Computed values

r2SCAN + Boltzmann transport run on atomically smooth, adsorbate-free Al-terminated RuAl(100) with the CsCl structure, (1×1) surface cell (remark: this method missed its lab check on pure metals) finished: diffuseness 1 - p of electron scattering (share of drift momentum lost, 0 if specular) = 0.014, added resistivity times thickness per surface of a thick film = 0.12 μΩ cm nm, diffuseness 1 - p of electron scattering (share of drift momentum lost, 0 if specular) (before relaxation) = 0.059, added resistivity times thickness per surface of a thick film (if it were fully diffuse) = 8.33 μΩ cm nm
RPBE//rev-vdW-DF2 run on surface reaction CH2C(ads) + O(ads) → CHC(ads) + OH(ads) on Ru(10-15) finished: activation barrier from the separately adsorbed reactants = 1.47 eV
LAK on r2SCAN geometries run on amorphous indium gallium zinc oxide with an atomic ratio of In:Ga:Zn = 5:1:6, O atom (bonded to 1 In and 3 Zn; 3.04 Å from the defect) at an O vacancy (charge 0; the missing O was bonded to 1 In and 3 Zn; nearest metals In at 1.5 Å, Zn at 1.8 Å, Zn at 1.9 Å, Zn at 2.6 Å and Zn at 3.0 Å) (remark: such values missed their lab check; a learned potential made the glass) finished: quadrupole coupling C_Q of ¹⁷O = -3.34 MHz
DFT (r2SCAN) run on amorphous form of InGaZnO4, In atom (bonded to 5 O and 1 H; to 6 O without the defect; 2.18 Å from the defect) at an O vacancy holding two H (charge +2; as one H on metal and a hydroxyl; the missing O was bonded to 3 In and 1 Zn; nearest metals In at 2.0 Å, In at 2.3 Å, In at 2.4 Å, Zn at 2.4 Å and Zn at 3.0 Å) (remark: such values missed their lab check, which had only other elements; a learned potential made the glass) finished: quadrupole coupling C_Q of ¹¹⁵In = 201 MHz, field-gradient asymmetry η = 0.69
DFT (r2SCAN) run on amorphous indium gallium zinc oxide with an atomic ratio of In:Ga:Zn = 1:1:4, O atom (bonded to 1 In and 3 Zn; 3.02 Å from the defect) at interstitial H (charge -1; as H on metal; nearest metals Zn at 1.6 Å, Zn at 1.9 Å, Zn at 2.6 Å, Zn at 2.8 Å and Zn at 2.9 Å) (remark: such values missed their lab check; a learned potential made the glass; usually not the lowest form at this charge; includes a lasting rearrangement of the glass) finished: quadrupole coupling C_Q of ¹⁷O = 2.25 MHz, field-gradient asymmetry η = 0.16
transition-state theory on rev-vdW-DF2//r2SCAN+rVV10 run on amorphous SiO2 with 4.1 OH per nm², HfCl4 adsorbed on a full inhibitor layer of butanoic acid (bound by nPrCOOH + OH* → C4H7O2* + H2O; 3.4 per nm²), 1.45 nm² cell (remark: not checked against measurements; one patch of a glass that a learned potential made; the slab has a lower form; with estimated vibrations) finished: Arrhenius activation energy of molecular desorption (250 °C) = 1.37 eV, log10 of the rate constant of molecular desorption in s⁻¹ (150 °C) = 1.6, log10 of the rate constant of molecular desorption in s⁻¹ (250 °C) = 4.8, log10 of the rate constant of molecular desorption in s⁻¹ (350 °C) = 6.9
DFT (r2SCAN) run on amorphous form of In2O3, O atom (bonded to 4 In; 2.83 Å from the defect) (the lower in shift of 2 such) at an O vacancy holding one H (charge +1; as H on metal; the missing O was bonded to 4 In; nearest metals In at 1.9 Å, In at 2.2 Å, In at 2.3 Å, In at 2.5 Å and In at 3.7 Å) (remark: not checked against measurements; a learned potential made the glass; without the cell's charged background, about 0.2 eV higher per unit of positive charge; with the core hole its sign may differ) finished: initial-state O 1s binding-energy shift (relative to its element's mean in the defect-free film) = 0.12 eV, initial-state O 1s binding-energy shift (relative to the same atom without the defect) = 0.19 eV
ωB97M-V//r2SCAN+rVV10 run on pristine monoclinic HfO2(-111), etch step *Hf + *OH + HBr(g) → *Hf-Br + H2O(g) (HBr turning OH into H2O; once the site has reacted with 1 HBr), surface unit cell of 1.31 nm² (remark: not checked against measurements) finished: adsorption energy before reaction (negative if bound) = -0.48 eV, reaction energy (from the separated reactants to the adsorbed products, before desorption) = -0.82 eV